Simulation summary

Al$_{2}$MgO$_{4}$ spinel, Al-site Sr by r2SCAN with HSE06 band edges + a polaron self-interaction correction (remark: this method missed its lab check on levels) -> ZPL of the conduction-band-to-defect transition (initial charge state 0) 5.31 eV, reorganization energy for electron capture by the q = 0 defect 1.09 eV, mean phonon energy ħω for electron capture at q = 0 73 meV, Huang–Rhys factor S (lower bound, electron capture, q = 0) 14.9, classical nonradiative multiphonon (NMP) barrier for electron capture in charge state 0 4.10 eV, emission bandwidth at 300 K for electron capture by a center of charge 0 0.70 eV
HfB2 [P6/mmm], W migration by the vacancy mechanism, on Hf's site, paired with a vacancy of Hf by PBEsol on r2SCAN geometries (remark: not checked against measurements; a lower path may be missing; activation energies built on it missed their lab check) -> migration barrier within the (001) plane 7.31 eV, highest saddle-point energy for solute jumps, relative to the most stable solute–vacancy pair 7.31 eV
cubic ordered Ga$_{0.25}$Al$_{0.75}$P [P$\bar{4}$3m], interstitial Ta atom, atomically ordered alloy by r2SCAN -> closest tantalum–gallium distance, charge state +3 2.63 Å, closest tantalum–gallium distance, charge state +2 2.58 Å, closest tantalum–gallium distance, charge state +1 2.49 Å, closest tantalum–gallium distance, charge state 0 2.48 Å, closest tantalum–gallium distance, charge state -1 2.47 Å
ZnGaInO$_{4}$, O PKA, layered, Ga/Zn-ordered structure, axes b < a < c, bonded to 3 In and 1 Zn, 182-atom cell at 0 K, kicked along [0.54 -0.85 1], 38° from pointing at a bonded neighbour, on a line that passes 0.7 Å from the O atom 4.7 Å ahead, one trajectory after a recoil of 18.8 eV by r2SCAN molecular dynamics -> final displacement of the primary knock-on atom 3.5 Å
cubic ordered Mg$_{0.125}$Zn$_{0.875}$Se [F$\bar{4}$3m], Se-site Sn, site 16e of an ordered alloy, 4 Zn neighbours, ⟨d⟩ = 2.47 Å, most favourable growth regime, elemental-referenced chemical potentials of 0 eV (Sn) and -1.7 eV (Se) by r2SCAN with HSE06 band edges (remark: an unsure finite-size correction; not checked against measurements) -> formation energy at the VBM for charge state +4 0.05 eV, formation energy at the VBM for charge state +3 0.51 eV
gas-phase reaction HfCp2Cl2 + cyclo[CH2SiH2CH2SiH2] → Hf(CH2SiH2CH2SiH2Cl)Cp2Cl, second reactant: a molecular model of a carbosilane ring of two Si; surface modeled: a low-k organosilicate by transition-state theory with Eckart tunneling on r2SCAN-D4//ωB97X-D3(BJ) (remark: not checked against measurements; another of the model's groups binds in the highest saddle, which may lie too low) -> log10 rate constant (cm3 molecule-1 s-1, 100 °C, high-P limit) -35.1, log10 rate constant (cm3 molecule-1 s-1, 200 °C, high-P limit) -31.1, log10 rate constant (cm3 molecule-1 s-1, 300 °C, high-P limit) -28.5, log10 rate constant (cm3 molecule-1 s-1, 400 °C, high-P limit) -26.6
sphalerite (ZnS), S-site Cl paired with an interstitial H atom, charge 0, C2v symmetry, local vibrational mode: the 2nd highest of 4, a bend or wag of H across its bonds to Zn and Zn by RPBE at r2SCAN's lattice -> harmonic mode frequency ω (64-site supercell, Brillouin zone sampled at one point) 849 cm⁻¹
baddeleyite (ZrO$_{2}$), Zr-site La paired with Zr-site Ti, charge 0, spin 1/2, about C1 symmetry, nucleus: Zr with 7 O at 2.02 to 2.36 Å, 2.18 Å from the atom with the most spin by HSE06 (remark: a lower, rearranged state exists; the isotropic part is numerically unsure by about 3 MHz; the isotropic part lacks core polarization) -> ⁹¹Zr principal hyperfine coupling constant of smallest magnitude 11.9 MHz, ⁹¹Zr hyperfine interaction tensor eigenvalue of second-largest magnitude 13.5 MHz, largest-magnitude principal value of the ⁹¹Zr hyperfine tensor 14.0 MHz
bare RuO$_{2}$(110) facet, reaction Si2Cl6 → SiCl3* + SiCl3* (dissociative adsorption; SiCl3 = trichlorosilyl), cell cross-section 1.18 nm² parallel to the surface by RPBE//r2SCAN+rVV10 (remark: not checked against measurements; its electronic state is in doubt; r2SCAN+rVV10's magnetism here may be an artefact) -> energy of adsorption before reaction, with negative values for bound states 0.31 eV, overall reaction energy, from the separated reactants to the product -0.40 eV, ΔE$_{rxn}$ from the separated reactants to the product, at the most favourable site found -3.22 eV
non-crystalline Al$_{2}$O$_{3}$ on the ($\bar{2}$01) plane of beta-phase Ga$_{2}$O$_{3}$, O atom (bonded to 2 Al at 1.82 to 1.90 Å and 2 Ga at 2.17 to 2.20 Å; 5.0 Å from the defect's centre; 1.2 Å into the amorphous Al2O3 from the interface) at interstitial H (charge +1; 0.5 Å into the amorphous Al2O3 from the interface) in a stack by r2SCAN ΔSCF on HSE06 geometries (remark: atoms' shifts narrowly missed their lab check; one small model of the interface; the glass has partly ordered; includes this model's interface dipole) -> ΔE$_{B}$(O 1s) relative to the mean line in defect-free β-Ga$_{2}$O$_{3}$ 0.55 eV
wurtzite-type AlN containing Zr at 6.25% of cation sites and charge-balancing cation vacancies at 2.08% of cation sites, (0001) layer under equibiaxial strain of 0%, one Al$_{44}$Zr$_{3}$N$_{48}$ special quasi-random cell, domain-wall-free polarity inversion through the h-BN-like layered structure by LDA (remark: not checked against measurements) -> polarization reversal barrier 296.7 meV per formula unit, reaction energy of polarization switching, E$_{final}$ − E$_{initial}$, without dopant rearrangement 0.1 meV per formula unit, ½ΔP on switching, c-axis component 125.9 μC/cm2
amorphous Ga$_{2}$O$_{3}$ (a-Ga$_{2}$O$_{3}$), Ga atom (bonded to 6 O at 1.94 to 2.10 Å), defect-free quenched configuration #6 by HSE06 on r2SCAN geometries (remark: such values missed their lab check; a learned potential made the glass) -> ⁷¹Ga quadrupole coupling C_Q (eQV_zz/h) -8.3 MHz